Computed values

According to HSE, KRbBr2 [P4/mmm, tetragonal] has a computed band gap of 5.56 eV.
At the r²SCAN level, honeycomb IrNa2O3 shows a N_5d(EF) of Ir in states/(eV·Ir atom) of 0.41 and a N_2p(EF) of O in states/(eV·O atom) of 0.079.
At the r²SCAN level, ScTeO3Cl [Pnma, orthorhombic] shows a mean atomic volume of 17.3 Å³ per atom.
At the r²SCAN level, InAu2AgSr [I-4m2, tetragonal] shows an In 5p orbital occupancy per atom of 2.4 and an EF-referenced center of mass of the occupied In 5p partial DOS of -3.02 eV.
At the r2SCAN+rVV10 level, AuAg2SbSe4 [I-4, tetragonal] shows an interband part of Im ε(ω) at a photon energy of 0.5 eV of 9.8, an interband part of Im ε(ω) at a photon energy of 0.75 eV of 16, an interband part of Im ε(ω) at a photon energy of 1 eV of 14, an interband part of Im ε(ω) at a photon energy of 1.25 eV of 7.9, an interband part of Im ε(ω) at a photon energy of 1.5 eV of 5.3 and an interband part of Im ε(ω) at a photon energy of 2 eV of 3.5.
At the r2SCAN shifted to the HSE06 gap level, ErTb2K3O6 [C2/m, monoclinic] shows a refractive index along c* at a wavelength of 589 nm of 1.78, a refractive index at 589 nm for light polarized along a of 1.86 and a real part of the refractive index for E ∥ b at 589 nm of 1.86.
According to r²SCAN, CaBiO3 [R-3] has a mean atoms-in-molecules (AIM) charge on Ca of 1.60 e, a mean atoms-in-molecules (AIM) charge on Bi of 2.16 e and a mean atoms-in-molecules (AIM) charge on O of -1.25 e.
At the r²SCAN level, NbInBiO6 [P42nm, tetragonal] shows a product of resistivity and electron mean free path along the least favourable axis of 233 ×10⁻¹⁶ Ω m².
According to r²SCAN, Y2Ni4ZnP3 [P-4m2] has an interband part of Im ε(ω) at a photon energy of 3 eV of 9.9 and an interband part of Im ε(ω) at a photon energy of 5 eV of 9.6.
According to r2SCAN+U, Cr4OF11 [P1, triclinic] has a total magnetic moment per atom of 0.00 μ_B/atom.
According to r2SCAN+rVV10 shifted to the HSE06 gap, Nb4GaTe8 [R3m, rhombohedral] has a refractive index at 589 nm (E ⊥ c) of 3.33 and a refractive index nc at 589 nm of 3.44.
At the r²SCAN level, Au4RuY5 [P4/mmm, tetragonal] shows an unscreened Drude plasma energy of 4.72 eV, a smallest principal value of unscreened ħω_p of 4.44 eV, an energy of the lowest plasmon mode of 12.10 eV, a negative of the ratio of the real to the imaginary part of the permittivity at 633 nm of 0.31, a percentage of solar radiation absorbed by an opaque slab of 40 % and a VLT (10 nm film) of 43 %.